Calculated properties

## AsS<sub>2</sub>Sc in P1
HISS results
calculated min. direct gap: 2.369 eV

## Al<sub>3</sub>BN<sub>2</sub>P<sub>2</sub> in P-4m2, +2.4% biaxial strain in the (001) plane
HISS results
calculated min. direct gap: 1.837 eV
elastic strain energy: 11.14 meV/atom
average in-plane normal stress (+ tensile, − compressive): 5.720 GPa

## Ca<sub>3</sub>S<sub>2</sub>SrTe<sub>2</sub> in Cmmm, +1.5% biaxial strain in the (001) plane, other dimensions held
r2SCAN results
calculated min. direct gap: 2.284 eV

## ClLuO<sub>4</sub>Sb<sub>2</sub> in P4/mmm
LDA results
calculated min. direct gap: 1.426 eV

## 15R-SZn in R3m, +0.8% biaxial strain in the (0001) plane
r2SCANh results
calculated min. direct gap: 3.404 eV
observed: unstrained SZn (cubic, F-43m): band gap 3.68 eV (298 K)

## AlGaN<sub>2</sub> in P-4m2, +1.6% biaxial strain in the (001) plane
GW (G0W0@r2SCAN) results
remark: doubtful: the differences between the cells may be largely numerical noise or rounding
calculated min. direct gap: 4.218 eV

## Bi<sub>2</sub>Ca<sub>2</sub>O<sub>2</sub>Pb<sub>3</sub> in P-4m2
HSE06 results
remark: doubtful
calculated min. direct gap: 0.837 eV

## Br<sub>4</sub>Si in I-42m, at 4 GPa
rVV10 results
calculated min. direct gap: 3.413 eV

## Al<sub>5</sub>C<sub>3</sub>N in P6<sub>3</sub>mc
Hartree-Fock results
calculated min. direct gap: 8.948 eV

## InNO<sub>2</sub>Zn<sub>2</sub> in Cmc2<sub>1</sub>
vdW-DF-cx results
calculated min. direct gap: 0.373 eV

## NaInS2 in R3m
DD-PBE0 results
calculated min. direct gap: 3.044 eV

## CsCl2 in I4/mmm, -1.5% uniaxial strain along [100], other dimensions held
optB88-vdW results
calculated min. direct gap: 1.962 eV

## MgO
evGW0@PBEsol results
calculated min. direct gap: 7.748 eV
observed: band gap 7.8 eV (direct)

## K5H4F in R-3m
r2SCAN+D3(BJ) results
calculated min. direct gap: 4.124 eV

## AsCaMgSbSr in Cmc2<sub>1</sub>
sX-LDA results
calculated min. direct gap: 1.417 eV

## Sr3Mg2Cu2As4 in P-3m1
HSE06 results
calculated min. direct gap: 1.282 eV
orientationally averaged effective hole mass (harmonic average): 0.177 mₑ